First-principles data

Task: estimate the PET-OMAD-S (machine-learned potential) result for Y6Zn5Al (space group Cmmm).
Answer: formation energy per atom -0.38 eV atom⁻¹

Q: What does PET-OMAD-S (machine-learned potential) give for Cu8SiGe3 (space group I4mm)?
A: The formation energy per atom is 0.00 eV atom⁻¹.